[r2SCAN and HSE06] YbSrSi₄N₇ (space group P6₃mc): static dielectric constant = 14
[r2SCAN and PBEsol+U] V₄SiTe₄S₄ (space group F4̄3m): static dielectric constant = 15